Simulation summary

We ran r²SCAN on Nb2SrO6 in C2/m, #12 (temperature: 300 K) and found that its frequency below which heat is carried in 100 nm grains (50%) is 92 cm-1 and its frequency below which heat is carried in 100 nm grains (90%) is 409 cm-1.
We ran r2SCAN+U on Y2NiPdO6 in P21/c (at 300 K) and found that its frequency below which heat is carried in 100 nm grains (50%) is 82 cm-1 and its frequency below which heat is carried in 100 nm grains (90%) is 245 cm-1.